SOGGA11 predicts that TiSi2C3 (P6_3mc) has a static permittivity of 17.0.
DFT (r2SCAN) gives MoAgNi2 (I-4m2) (on the lattice of MoRuNi2) a mean distance to the nearest neighbour of 2.602 Å and a mean distance from the Ag site to its 12 nearest neighbours of 2.605 Å.
DFT (r2SCAN) gives FeNi2ZnN (P4/mmm) an energy of formation of -0.13 eV/atom.
hybrid DFT (HSE06) predicts that BaSrGa2Al2 (P4mm) has an energy of formation of -0.43 eV/atom.
hybrid DFT (HSE06) predicts that Mg2Zn3CdS2Se4 (P1) (under biaxial strain of -4.5% in the (100) plane) (remark: without LO-TO splitting) has a top optical phonon of 381 cm-1.
DFT (r2SCAN) predicts that NiAuIn (Imma) (uniaxial [010] strain of +3%) (remark: without LO-TO splitting) has a top optical phonon of 242 cm-1.
PET-OMat-S (machine-learned potential) predicts that Ta4Nb2Mo5W (I4/mmm) has an energy of formation of -0.14 eV/atom.
WC gives LaZn2GaAl (Imm2) a density of states within about 0.2 eV of the Fermi level of 0.292 states/eV per atom.
MACE-MPA-0 (machine-learned potential) gives K2AcLaO4 (P2/m) (remark: without LO-TO splitting) a top optical phonon of 420 cm-1.
HSE06+BSE predicts that antifluorite lithia (under biaxial strain of -1.5% in the (110) plane) has a binding energy of the lowest direct exciton of 0.981 eV, an energy of the lowest bright exciton of 6.292 eV and a refractive index at 589 nm with excitons of 1.821. Measurements on unstrained Li2O (antifluorite (C1), Fm-3m) find a refractive index of 1.644 (at 589 nm).
hybrid DFT (HSE06) gives CsRbLi2Te2 (P4mm) an energy of formation of -1.19 eV/atom.
PET-OMat-S (machine-learned potential) gives Cs2ZnGeTe4 (I-42m) a bulk modulus of 15 GPa.
DFT (PBEsol) gives ordered In0.75Al0.25As (P3m1) a lattice constant a of 4.219 Å, a lattice constant c of 13.89 Å, a density of 5.204 g/cm³ and a mean distance to the nearest neighbour of 2.564 Å.
rVV10 predicts that Sn2O3 (tin sesquioxide) (R-3) (under biaxial strain of -1.2% in the (0001) plane) has a computed smallest direct gap of 2.655 eV.
rVV10 gives MoNbS2Se2 (P-6m2) a volume of 20.6 Å³/atom.
r2SCAN+D3(BJ) gives V2TiMoS8 (Pmm2) a lattice constant a of 3.202 Å, a lattice constant b of 11.96 Å, a lattice constant c of 5.580 Å, a density of 3.902 g/cm³ and a mean distance to the nearest neighbour of 2.366 Å.